First-principles data

We ran r²SCAN+U+rVV10 on Rb2TiVCl6 [P-3m1] and found that its calculated smallest direct band-gap energy E_g,dir is 1.93 eV.